DFT results

trigonal La2GeCl2 [P-3m1, #164]
functional: DFT (PBE)
theoretical smallest valence-to-conduction band separation at the same k-point: 0.53 eV

tetragonal BaReO4 [I41/a, #88]
functional: DFT (r2SCAN)
mass density: 6.31 g/cc
energy above the lowest-energy combination of other phases: 19 meV/atom
cohesive energy: 5.84 eV per atom

monoclinic Ca2MnTaO6 [P21/c, #14]
functional: DFT (PBE)
E_f: -2.70 eV per atom

KSrMn2O5 [Pmc21]
functional: DFT (r2SCAN)
mass density: 4.62 g/cc
energy above the lowest-energy combination of other phases: 124 meV/atom
cohesive energy: 4.82 eV per atom

orthorhombic NaGaCl4 (sodium tetrachlorogallate) [P212121, #19]
functional: r2SCAN+rVV10
mass density: 2.61 g/cc
energy above the lowest-energy combination of other phases: -63 meV/atom
cohesive energy: 3.26 eV per atom

monoclinic LiNbB4 [C2/m, #12]
functional: DFT (r2SCAN)
mass density: 4.38 g/cc
cohesive energy: 5.95 eV per atom
electronic density of states at the Fermi level N(E_F): 0.19 per eV per atom

delafossite-type copper tantalum nitride
functional: DFT (r2SCAN)
mass density: 9.14 g/cc
energy above the lowest-energy combination of other phases: 147 meV/atom
cohesive energy: 6.04 eV per atom

orthorhombic Mn2Co2B [Ibam, #72]
functional: a learned potential, on a structure that the potential relaxed and DFT didn't
volume after relaxation with a machine-learning interatomic potential instead of DFT: 10.77 Å3/atom
MLFF formation energy E_form of the MLFF-optimised structure without DFT re-optimisation: -0.115 eV per atom
MLIP energy above competing phases (MLIP-relaxed structure, no DFT relaxation): 121 meV/atom